Simulation summary

compound & space group & method & remark & maximum zone-center phonon frequency (no LO-TO splitting) [1/cm] \\
\hline
Pt₇Ni & Fm3̄m & PET-OMat-S (machine-learned potential) & without LO-TO splitting & 196 \\